Calculated properties

When Cl on O's site next to Cl on O's site in Cu2O in Pn-3m (charge -2) is calculated with DFT-r2SCAN, the net Bader charge of one copper atom located 4.8 Å from the center of the defect, for the higher-valued of 2 kinds of site there is 0.58 e.
When Cuᵢ migration in RuSi (ruthenium monosilicide) in Pm-3m, No. 221 is calculated with DFT-r2SCAN, the QTAIM charge of Cu in the ground-state configuration is -0.85 e, the magnetic moment of Cu in the lowest-energy state is 0 Bohr magnetons, the relaxation volume in the lowest-energy state is 22.3 Å3, the shortest Cu–Si interatomic distance in the most stable configuration is 2.06 Å and the shortest Cu–Ru interatomic distance in the most stable configuration is 2.29 Å.
We ran r2SCAN on r2SCAN+rVV10 geometries on a surface Cu atom (bonded to 9 Cu, and to C of the adsorbate; 0.1 Å above the adsorbate-free surface's top heavy atom; one of 3 alike) beside the adsorbed product of the step AlMe2(OiPr) → AlMe(OiPr)* + Me* on clean (111) surface of copper (coverage 1.14 per nm²) (remark: the product may have lower forms) and found that its Bader charge on Cu in the ground state is 0.12 e and its q_Bader(Cu) with the core hole (hole charge included) is 0.62 e.